At the r2SCAN level, Ga₃Cu₃SiSe₈ (space group P-4, tetragonal) shows a stiffness matrix element C11 of 84.2 GPa, a stiffness matrix element C12 of 39.7 GPa, a stiffness matrix element C13 of 48.0 GPa, a stiffness matrix element C33 of 83.6 GPa, a stiffness matrix element C44 of 43.0 GPa and a stiffness matrix element C66 of 37.6 GPa.
According to r2SCAN, titanium(IV) carbonate (Ti(CO₃)₂) (space group P2₁/c, monoclinic) has an electronic dielectric constant of 3.98, an ε_ionic of 13.6, a refractive index n of 1.99, an optical anisotropy Δn of 0.324, a reflectivity below the band gap of 0.110 and an electronic polarizability αe of 12.4 Å³ per formula unit.
According to r2SCAN and r2SCAN+rVV10, Ag3TaSe3S (space group R3m) (remark: signs depend on the cell's orientation) has a Pockels coefficient r22 of -0.45 pm/V, a Pockels coefficient r33 of 0.37 pm/V, a Pockels coefficient r13 of 0.16 pm/V and a Pockels coefficient r51 of -0.04 pm/V.
According to r2SCAN, olivine-type sodium tetrachlorozincate has a mean onsite force constant of the sodium atoms of 33 N/m, a mean onsite force constant of the zinc atoms of 129 N/m and a mean onsite force constant of the chlorine atoms of 65 N/m.